Simulation summary

anatase polymorph of TiO2 with 1 O-site vacancy and substitution of 2 Ti by Bi per 12 formula units, lowest arrangement found, stress-free, space group P1, the ideal anatase cell's axes a ≤ b by r2SCAN+rVV10 (remark: this method missed its lab check; the anatase cell is partly reconstructed) → soft phonon frequency for polarization along b 295 cm^-1, soft-mode fraction of the ionic dielectric tensor component ε_ion,bb 0.10